Calculated properties

According to BEEF-vdW, Al_Ga in GaZn2Ti3 (C2/m, no. 12) (1 in 6) has a DOS within ~0.4 eV of EF of 0.920 states/eV per atom.

At the SOGGA level, neutral Ni_Co in NiCo4Fe5 (P4/m, no. 83) (30-atom cell) shows a DOS within ~0.4 eV of EF of 0.989 states/eV per atom, a spin polarization near the Fermi level of -67.89 %, a total magnetization of the cell of 62.77 μ_B and a highest spin magnetic moment among all atomic sites of 2.708 μ_B.

At the LDA level, stannite-type HgCu2GeTe4 (100) (9.2 Å film) shows an EA of 4.94 eV.

According to HISS, a (11-20) thin film of Gd2O3 (about 7 Å thick, with Sc for the outermost Gd) has a computed band gap of 4.81 eV.

According to PBEsol, In5Cu (100) (I4/mcm, no. 140) (3.5 Å film) has a specific surface energy of 0.63 J m⁻².

According to PBEsol, ZnAg2Ca3 (100) (Cmmm, no. 65) (5.1 Å film) has a specific surface energy of 0.65 J m⁻².

At the HSE06 level, the (11-20) surface of CrWN2 (R3m) (4.3 Å film) (remark: not the ground state) shows a computed band gap of 0.00 eV.

According to HISS, CaSrGe (100) (P4/nmm, no. 129) (22.0 Å film) has a computed min. direct gap of 0.802 eV.